When Y$_2$Ni$_4$Ga$_3$Al (P$\bar{4}$m2, #115) is calculated with r2SCAN, the N_4d(E$_F$) of Y in states/(eV·Y atom) is 0.87, the N_3d(E$_F$) of Ni in states/(eV·Ni atom) is 0.60, the N_4s(E$_F$) of Ga in states/(eV·Ga atom) is 0.054, the N_4p(E$_F$) of Ga in states/(eV·Ga atom) is 0.55 and the N_3p(E$_F$) of Al in states/(eV·Al atom) is 0.63.